In experiments on CdSiAs2 (I-42d), the formation enthalpy is -74.5 kJ/mol. tetragonal CdSiAs2 (P-4m2, tetragonal) was studied in r2SCAN, where its formation energy from the elements equals -0.11 eV atom⁻¹.
Within r2SCAN, orthorhombic Pd3Bi (Pmma, orthorhombic) is found to have a formation energy from the elements of -0.24 eV atom⁻¹.
Within r2SCAN, rhombohedral Ba2PdCuAl6 (R-3m, rhombohedral) is found to have a formation energy from the elements of -0.38 eV atom⁻¹.
orthorhombic LaYSi2 (Amm2, orthorhombic) was studied in r2SCAN, where its formation energy from the elements equals -0.81 eV atom⁻¹.
tetragonal CaRu2Al2B (P4/mmm, tetragonal) was studied in r2SCAN, where its formation energy from the elements equals -0.55 eV atom⁻¹.
CuAuIn (Imma) was studied in r2SCAN, where its formation energy from the elements equals -0.06 eV atom⁻¹.
triclinic C12H14N4O6Zn (P-1, triclinic) was studied in r2SCAN+rVV10, where its formation energy from the elements equals -0.43 eV atom⁻¹.
Pd2TaIn (P4/mmm) was studied in r2SCAN, where its formation energy from the elements equals -0.37 eV atom⁻¹.
tetragonal SrMgZn (P4/nmm, tetragonal) was studied in r2SCAN, where its formation energy from the elements equals -0.17 eV atom⁻¹.
Within r2SCAN, triclinic Sr5Ti2N6 (P-1, triclinic) is found to have a formation energy from the elements of -1.30 eV atom⁻¹.
Within r2SCAN, orthorhombic Li2MnS2 (Ibam, orthorhombic) is found to have a formation energy from the elements of -1.29 eV atom⁻¹.
orthorhombic Y6Fe2Ge (Immm, orthorhombic) was studied in r2SCAN, where its formation energy from the elements equals -0.16 eV atom⁻¹.
rhombohedral Tl4MnSc3Se8 (R-3m, rhombohedral) was studied in r2SCAN+rVV10, where its formation energy from the elements equals -1.25 eV atom⁻¹.
tetragonal La2Rh3CuGa4 (P-4m2, tetragonal) was studied in r2SCAN, where its formation energy from the elements equals -0.74 eV atom⁻¹.
Mn5Rh3 (Cmmm) was studied in r2SCAN, where its formation energy from the elements equals -0.41 eV atom⁻¹.
Within r2SCAN, tetragonal CrPt12Cu3 (P4/mmm, tetragonal) is found to have a formation energy from the elements of -0.19 eV atom⁻¹.
Within r2SCAN, Ti4AuGeC2 (P-6m2) is found to have a formation energy from the elements of -0.82 eV atom⁻¹.
Within r2SCAN, cubic LaMgFe4 (F-43m, cubic) is found to have a formation energy from the elements of 0.18 eV atom⁻¹.
Within r2SCAN+rVV10, Tl2ScCl5 (Cmcm) is found to have a formation energy from the elements of -1.80 eV atom⁻¹.
cubic MgFe22B6 (Fm-3m, cubic) was studied in r2SCAN, where its formation energy from the elements equals -0.10 eV atom⁻¹.
rhombohedral KNaSn2I6 (R3, rhombohedral) was studied in r2SCAN+rVV10, where its formation energy from the elements equals -0.91 eV atom⁻¹.
(NH4)2Cu2P6O18·8H2O (P-1) was studied in r2SCAN+rVV10, where its formation energy from the elements equals -1.44 eV atom⁻¹.
monoclinic SrBi2 (P2_1/m, monoclinic) was studied in r2SCAN+rVV10, where its formation energy from the elements equals -0.73 eV atom⁻¹.
Ag2Al (P21/m) was studied in r2SCAN, where its formation energy from the elements equals -0.05 eV atom⁻¹.
orthorhombic ordered Hf0.5Zr0.5Pd (Pmc2_1, orthorhombic) was studied in r2SCAN, where its formation energy from the elements equals -0.67 eV atom⁻¹.
Within r2SCAN+rVV10, Ca3SbTe (Cmce) is found to have a formation energy from the elements of -1.32 eV atom⁻¹.
Within r2SCAN+rVV10, monoclinic C18H8O2S2 (P2_1/c, monoclinic) is found to have a formation energy from the elements of -0.02 eV atom⁻¹.
cubic InAlSn (F-43m, cubic) was studied in r2SCAN, where its formation energy from the elements equals 0.12 eV atom⁻¹.
Within r2SCAN, Rb2PO3 (C2/m) is found to have a formation energy from the elements of -2.27 eV atom⁻¹.
Within r2SCAN+U, orthorhombic SrCuCo2F8 (Cmmm, orthorhombic) is found to have a formation energy from the elements of -2.63 eV atom⁻¹.
Pd8Pt2Ge (C2/m) was studied in r2SCAN, where its formation energy from the elements equals -0.15 eV atom⁻¹.
tetragonal BaAuGa2Ge (P4mm, tetragonal) was studied in r2SCAN, where its formation energy from the elements equals -0.55 eV atom⁻¹.